DFT results

## CoCu3Al (space group I4mm), (110) surface, 3.8 Å film
PBEsol results
mean distance to the nearest neighbour: 2.377 Å
distance between the film's outermost nuclei: 2.505 Å
shortest distance between two atoms: 2.285 Å

## Ag2BPd6 (111) (space group No. 225), film thickness 18.5 Å
HSE12s results
work function: 4.8 eV

## CaLa3Pt8 (space group No. 160)
HSE06 results
density of states within about 0.4 eV of the Fermi level: 0.429 states/eV per atom

## AlGa2P3 (100) (space group No. 5), film thickness 17.3 Å
r2SCAN+D4 results
electron affinity: 4.2 eV

## Hf2Mo3N6Ti (space group No. 1), V_Hf (q = 0) (site 1 of 2), supercell size: 36 atoms, reference: pure elements
MACE-MPA-0 (machine-learned potential) results
defect formation energy: 3.2 eV

## CaO3Sr2 (10-10) (space group No. 164), film thickness 12.3 Å
r²SCAN results
calculated smallest direct gap: 1.682 eV

## calcium nitride chloride (11-20) (space group No. 194), film thickness 7.2 Å
HISS results
ionization potential: 3.9 eV

## Ge4Pt3RuSr2 (space group No. 115), Sr_Pt (q = 0) (5-fold site), 30-atom simulation cell
r²SCAN results
mean outward shift of the defect site's first shell of neighbours: 0.359 Å
largest shift of a host atom: 0.402 Å

## In3Pt12Ti (space group No. 123), V_Pt (q = 0) (site 3 of 5), 32-atom simulation cell
PBEsol results
density of states within about 0.4 eV of the Fermi level: 0.587 states/eV per atom

## AsBiO5Pb (space group No. 2)
PBEsol results
mean electron mass: 0.60 electron masses

## Al2B2P3Sb (space group R3m), (11-20) surface, 7.3 Å film
HSE06 results
electron affinity: 4.2 eV

## Ga3Hf5 (space group No. 193)
PBEsol results
density of states within about 0.4 eV of the Fermi level: 0.762 states/eV per atom

## ordered Sn0.25Ge0.25Si0.5O2 (space group No. 3), V_Si (q = 0) (site 2 of 2), supercell size: 24 atoms, reference: pure elements
PBEsol+D3 results
remark: doubtful: it includes the strain energy of another functional's geometry
defect formation energy: 14.0 eV

## La2YRhPd2Sn3 (space group Amm2), (010) surface, 6.5 Å film
r²SCAN results
surface energy: 1.2 J/m²

## ClSbSe (space group No. 166), two-dimensional (2D) nanosheet, 1-layer
rVV10 results
hole mass (harmonic mean over directions): 1.004 m_e

## ordered In0.5Ga0.5As0.625Sb0.375 (space group No. 38), Pb_In (next to 3 As and 1 Sb), 12.5% Pb substitution
LDA results
calculated gap between filled and empty levels: 0.000 eV

## ramsdellite titanium(IV) oxide, Mn_Ti, 1 in every 16 substituted
r2SCAN+rVV10 results
net spin moment of the cell: 3 μB
largest spin moment on one atom: 2.620 μB

## Au5Sn (space group No. 155), In_Sn, 1 in every 4 substituted
r²SCAN results
mean distance from the doped site to its 12 nearest neighbours: 2.949 Å
change in volume per atom: -0.350 %

## O8SSeTe2 (space group No. 8)
r²SCAN results
calculated band gap: 3.3 eV

## Al2C3Ta2Ti3 (space group No. 166), V_Ti (q = 0) (3-fold site), 40-atom simulation cell
HSE06 results
density of states within about 0.4 eV of the Fermi level: 0.325 states/eV per atom

## Al4Ga2PdY (space group No. 123), V_Pd (q = 0), 32-atom simulation cell
r²SCAN results
density of states within about 0.4 eV of the Fermi level: 0.225 states/eV per atom

## Cu3Au-type CrPt3, Zn_Pt, 1 in every 24 substituted
PBEsol results
substitution energy: -0.5 eV

## TiGeO4 (space group Pmc21), neutral O vacancy (next to 2 Ge and 1 Ti), 24-atom cell
r²SCAN results
mean outward shift of the defect site's first shell of neighbours: 0.063 Å
largest shift of a host atom: 0.747 Å

## CrMn4Nb5 (110) (space group No. 123), film thickness 8.6 Å
HSE12 results
density of states within about 0.2 eV of the Fermi level: 0.475 states/eV per atom
spin polarisation near the Fermi level: -28.90 %
largest spin moment on one atom: 3.796 μB

## BiO10SbSr2V2 (space group No. 1)
HSE06 results
energy of formation: -2.4 eV per atom

## rhombohedral barium metatitanate (space group No. 160), Cr_Ti, 7.14% Cr substitution
r²SCAN results
lattice constant a: 5.672 Å
lattice constant c: 6.980 Å
mean distance from the doped site to its 6 nearest neighbours: 1.983 Å
change in volume per atom: -0.502 %

## Y2PTe (space group R-3m)
r²SCAN results
lattice constant a: 4.125 Å
lattice constant c: 21.14 Å
density: 5.380 g/cm³
mean distance to the nearest neighbour: 2.888 Å
shortest distance between two atoms: 2.805 Å

## Ag5NiPt2 (space group No. 65)
HSE06 results
bulk modulus: 127 GPa

## Ti7Rh (space group Immm)
MACE-MPA-0 (machine-learned potential) results
remark: without LO-TO splitting
top optical phonon: 236 cm⁻¹

## LaSc2NO2 (space group P-3m1), neutral Sc vacancy, 24-atom cell, from the pure elements
HSE06 results
remark: doubtful: it includes the strain energy of another functional's geometry
defect formation energy: 4.1 eV

## Ir4Ti4Zr5 (space group No. 87)
MS1 results
remark: doubtful: it includes the strain energy of another functional's geometry
energy of formation: -0.7 eV per atom

## AcBiCd2O6 (space group No. 146)
DD-RSH-CAM results
remark: doubtful
calculated widest gap near the Fermi level: 3.209 eV